First-principles data

the second transition state in the aqueous oxidation of the Si-Si bond of Si(OH)-Si across the dimer of a nine-atom cage cut from Si(100) and capped with H (a cluster model of silicon) by H2O2, 3 further explicit waters, etchant at 1 mol/L, multistep oxidation; at this point: Si-O forms, Si-Si breaks, O-O breaks and 2 H transfers; ωB97M-V/SMD//B3LYP-D4; bond order (Wiberg) of the Si–Si linkage to the departing fragment: 0.65; central Si atomic charge (IAO): 0.77 e; leaving Si atom charge (IAO): -0.04 e
second transition state in the aqueous cleavage of the Si-Si bond of Si(OH)3-SiH3 (a cluster model of silicon) by HF, 1 further explicit water, etchant at 1 mol/L, associative path; at this point: Si-Si breaks and H transfer; ωB97M-V/SMD//B3LYP-D4; bond order (Wiberg) of the Si–Si linkage to the departing fragment: 0.17; central Si atomic charge (IAO): 1.96 e; leaving Si atom charge (IAO): -0.29 e
second transition state in the aqueous cleavage of the Si-Si bond of SiH2(OH)-SiH2OH (a cluster model of silicon) by F⁻, 3 further explicit waters, etchant at 1 mol/L, associative path; at this point: Si-Si breaks; ωB97M-V/SMD//B3LYP-D4; bond order (Wiberg) of the Si–Si linkage to the departing fragment: 0.30; central Si atomic charge (IAO): 1.33 e; leaving Si atom charge (IAO): 0.27 e
first transition state in the aqueous cleavage of the Si-Si bond of SiH2(SiH3)-SiH3 (a cluster model of silicon) by HF with acetic acid, 3 further explicit waters, etchant at 1 mol/L, its parts already together, associative path; at this point: Si-F forms and 3 H transfers; ωB97M-V/SMD//B3LYP-D4; bond order (Wiberg) of the Si–Si linkage to the departing fragment: 0.84; central Si atomic charge (IAO): 0.50 e; leaving Si atom charge (IAO): 0.20 e; Wiberg bond index of the forming Si–F bond: 0.26